First-principles data

Compound & Case & Functional & Remark & Result \\
\hline
W(110) surface covered by half a monolayer of oxygen on triply coordinated sites in a (2×1) pattern & reaction MoF6 → MoF5* + F*, 1.13 nm² of surface per supercell & rev-vdW-DF2//r2SCAN+rVV10 & not checked against measurements; other bonds change too & energy change of reaction from isolated reactants to adsorbed products -1.24 eV \\
elementary step Ir(CH$_{2}$CHCH$_{2}$)$_{3}$* + H* → Ir(CH$_{2}$CHCH$_{2}$)$_{2}$* + CH$_{3}$CHCH$_{2}$* on Al/Ir-terminated IrAl(110) & - & optB88-vdW//rev-vdW-DF2 & this method puts whole depositions too far uphill; a bond is so stretched that an adsorbate may be little more than its pieces & ΔE$_{r}$ (each adsorbed species calculated separately) -2.37 eV \\
amorphous Ta2O5 with 4.7 OH per nm² & reaction [C2H3O2]* + MoO2Cl2 → Cl* + [C2H3O2]MoO2Cl* at a full inhibitor layer of acetic acid (bound by AcOH + OH* → C2H3O2* + H2O; 3.9 per nm²), 1.27 nm² cell & ωB97M-V//r2SCAN+rVV10 & not checked against measurements; in the adsorbed product the ligand only bridges to the surface; one patch of a glass that a learned potential made; the reference layer relaxed to a lower form; the slab has a lower form & energy change of reaction from isolated reactants to adsorbed products -1.02 eV \\
reaction cyclo[C(CH(CH)(CH2))CCHC(CH3)(O)CCH]* → CH3C(O)CCHC(CCH)CH(CH)CH2* on Ru(10-15) & - & RPBE//rev-vdW-DF2 & not checked against measurements & ΔE$_{r}$ (each adsorbed species calculated separately) -0.72 eV \\